HSE06 gives trigonal In6Al2P7As [P3m1] a computed direct band gap of 1.802 eV.